Calculated properties

compound	space group	method	elastic stiffness c44 [GPa]	Poisson's ratio (Hill)	polycrystalline longitudinal sound velocity [km/s]	speed of sound (shear waves, polycrystal) [km/s]	elastic-constant Debye temperature T_D [K]
AlInO3	R-3c, No. 167	DFT-PBEsol	93.04	0.328	6.867	3.474	539.0